Computed values

Within r²SCAN + defect scattering theory, interstitial N in RhAl (Pm-3m) (remark: not checked against measurements; another form has nearly the same energy) is found to have a Δρ_0/c in the dilute limit of 38.1 μΩ cm per at.%.
Within HSE06-D3//r²SCAN+rVV10, CF₄(ads) on bare α-phase Al₂O₃(0001) (intact molecule, surface coverage 0.73 nm^-2) (remark: not checked against measurements) is found to have an adsorption energy, negative when adsorption is favourable of -0.34 eV.